{"compound": "the reaction CH3CH2I* → CH2CH2I* + H* on Mo(110) precovered with 5.3 Br per nm²", "system": "1.12 nm² cell", "method": "optB88-vdW//rev-vdW-DF2", "remark": "the same calculation in rev-vdW-DF2 missed its lab check on clean surfaces' barriers; the layer rearranges into a higher form than its reference, and a lower one may exist; the clean surface's value is doubtful; the saddle is mainly another motion than the bond's breaking; further bonds break past the saddle", "change in apparent activation energy relative to the clean surface, both measured from the gas phase [eV]": 0.70}
{"compound": "In-Ga-O in the amorphous phase (In:Ga at. ratio 3:1)", "system": "O atom (bonded to 3 In at 2.04 to 2.21 Å), quenched, defect-free, sample ID 5", "method": "r²SCAN", "remark": "such values missed their lab check; a learned potential made the glass; the sign means little, as η is near 1", "¹⁷O quadrupole coupling C_Q (eQV_zz/h) [MHz]": -4.34, "quadrupolar asymmetry parameter η_Q": 0.90}
{"compound": "a-HfO2 functionalized with OH at 6.7 groups/nm²", "system": "C atom (in C2H5Zn; bonded to 3 H and C) of the adsorbed product of the step O-H* + ZnEt2 → O-ZnEt* + C2H6, coverage = 0.84/nm2", "method": "HSE06 ΔSCF on r²SCAN+rVV10 geometries", "remark": "its lab check passed, but had no case like this; one small patch, and a learned potential made the glass; the product may have lower forms", "E_B(C 1s) (adsorbate-free surface E_vac = 0, calibrated to one experimental line) [eV]": 289.07}
{"compound": "ZB gallium arsenide", "system": "Si atom occupying a Ga lattice site next to interstitial H, ground-state structure at each charge state q", "method": "r²SCAN", "remark": "the pair may not be bound", "charge-state transition level (2+/0) referenced to the VBM [eV]": 0.03, "pressure coefficient of the energy separation from the VBM up to the (+2/0) level [meV/GPa]": -41, "pressure derivative of the (+2/0) level depth below the conduction-band minimum [meV/GPa]": 152}